Simulation summary

trigonal RaMnTeO$_{6}$ (space group #149) was studied in DFT (PBEsol), where its bulk modulus B$_{0}$ equals 100 GPa.
CrRu2Ir6 (space group C2/m) (+1.6% biaxial strain in the (001) plane) was studied in r2SCAN+rVV10, where its DOS near E$_{F}$ (about ±0.2 eV) equals 0.892 states/eV per atom.
monoclinic Sr$_{2}$Mo$_{2}$CP$_{2}$ (space group #12) was studied in DFT (r2SCAN), where its DOS near E$_{F}$ (about ±0.2 eV) equals 0.639 states/eV per atom.
α-Li$_{3}$N (biaxial ε$_{∥}$ = -2.4%, (0001) plane) was studied in GW (G₀W₀@PBE), where its calculated E$_{g}$ equals 1.79 eV. In the lab, unstrained Li3N (P6/mmm) shows a band gap of 2.2 eV (300 K).
monoclinic SiH$_{4}$ (space group #15) (at 4 GPa) was studied in HSE06+BSE, where its lowest direct exciton binding energy equals 0.762 eV, its lowest bright exciton energy equals 6.142 eV, its onset energy of strong light absorption (abs. coeff. 10/μm) equals 6.012 eV, its R(589 nm) equals 11.01 % and its refractive index at 589 nm equals 1.993.
Within DFT (r2SCAN), monoclinic Fe$_{10}$Si (space group #12) (treated as non-magnetic) (remark: doubtful: the cells may differ in a second way, such as a distortion that only some of them made, so their differences needn't come from the stated change) is found to have a mean atomic volume of 10.3 Å3/atom.
Mg6Si2NF (space group Fm-3m) (+0.8% biaxial strain in the (111) plane) was studied in DFT-LDA, where its mean atomic volume equals 15.2 Å3/atom.
1T-NbSe2 (space group P-3m1) was studied in vdW-DF3-opt2, where its bulk modulus B$_{0}$ equals 45 GPa. In the lab, NbSe2 (P63/mmc) shows a bulk modulus of 41 GPa.